DFT results

## [Mg(NH$_{2}$OH)(H$_{2}$O)$_{5}$]2+ in water, octahedral, singlet, ligand bound by 1 O on N, protonated at amine N; ligand, in any protonation state: hydroxylamine
B3LYP-D4/C-PCM with 12 explicit outer waters results
mean bond length from Mg to the ligand's O on N: 2.095 Å
mean bond length from Mg to water: 2.102 Å
number of hydrogen bonds donated to the outer waters: 11
number of hydrogen bonds accepted from the outer waters: 4